| Formula | Case | Method | Remark | Binding energy (positive if bound) relative to interstitial H 4.9 Å into the amorphous SiO2 (Fermi level at the VBM of 3C-SiC) [eV] | Binding energy (positive if bound) relative to interstitial H 4.9 Å into the amorphous SiO2 (Fermi level at mid-gap of 3C-SiC) [eV] |
|---|---|---|---|---|---|
| O dangling bond (backed by one Si) with added H near the interface of SiO2 on 3C-SiC(001) | within non-crystalline SiO₂, 3.6 Å from interface no. 1 | HSE06 | one site in one model; a lower structure may be missing; this method missed its lab check | 2.70 | 3.81 |